Simulation summary

Task: estimate the r2SCAN+rVV10 result for the etch step HF(g) → F (on 1 In and 1 Zn) + H (on 1 O) (HF splitting its H-F bond, starting over In and O) on bare amorphous InGaZnO4 (1.16 nm² cell) (remark: not checked against measurements; no saddle was found; one patch of a glass that a learned potential made; the barrier from the intact adsorbed state is unknown).
Answer: activation barrier (from the start of the path) 0.00 eV

Q: What does r2SCAN on r2SCAN+rVV10 geometries give for a surface O atom (bonded to H and Si, and to Al of the adsorbate; donating an H bond to O; 0.1 Å below the adsorbate-free surface's top heavy atom) beside intact adsorbed AlBr3 on low-cristobalite SiO$_{2}$ (101) facet terminated by single silanols at 4.9/nm² (coverage = 0.61/nm2)?
A: The Bader charge of O (ground state) is -1.56 e and the Bader charge of O (with the core hole, counting its charge) is -0.96 e.